Calculated properties

## baddeleyite (O2Zr), (Ti_Zr + V_O) complex, charge 0, spin 1, on the O site with 3 Zr at a mean 2.09 Å, about C1 symmetry, nucleus: Zr with 6 O at 2.04 to 2.16 Å, 4.14 Å from the atom with the most spin
HSE06 results
remark: hardly checked against measurements for such a metal; the isotropic part is numerically unsure by about 3 MHz; the isotropic part lacks core polarization
⁹¹Zr Fermi contact term A_iso: -22.2 MHz